Simulation summary

When an In atom (bonded to 6 O; 3.46 Å from the defect) at an O vacancy with one H 2.3 Å away (charge -1; as H on metal; the missing O was bonded to 1 In and 2 Zn; the metals nearest to the vacant site are Zn at 1.5 Å, Zn at 1.6 Å, In at 1.8 Å, In at 3.0 Å and In at 3.7 Å) in amorphous In-Zn-O with In:Zn = 5:1 is calculated with HSE06 on r²SCAN geometries (remark: such values missed their lab check, which had only other elements; a learned potential made the glass; it may ionize in a larger cell; metals trap two of the electrons, and in HSE06 such forms are almost never as stable as charge +1), the quadrupole coupling constant C_Q of ¹¹⁵In is -289 MHz. When an In atom (bonded to 6 O; 3.80 Å from the defect) at an O vacancy holding two H (charge +2; as one H on metal and a hydroxyl; the missing O was bonded to 2 In and 1 Ga; nearest metals In at 2.0 Å, In at 2.1 Å, Ga at 2.8 Å, Ga at 3.0 Å and Ga at 3.4 Å) in a-In–Ga–Zn–O with cation ratio In:Ga:Zn = 3:2:1 is calculated with LAK on r²SCAN geometries (remark: such values missed their lab check, which had only other elements; a learned potential made the glass), the quadrupole coupling constant C_Q of ¹¹⁵In is -125 MHz.